Formula, Space group, Method, Calculated E_gap [eV]
WZrS4, Cmm2, optB88-vdW, 0.0